Simulation summary

[DFT (r2SCAN)] ordered Hf0.5Ti0.5As0.5P0.5 (space group P-3m1): hafnium 5d occupation number per atom = 3.2, titanium 3d occupation number per atom = 3.0, titanium 3d band centre (filled states only, Fermi level at zero) = -2.54 eV, arsenic 4s occupation number per atom = 1.5, arsenic 4s band centre (filled states only, Fermi level at zero) = -11.47 eV, arsenic 4p occupation number per atom = 3.8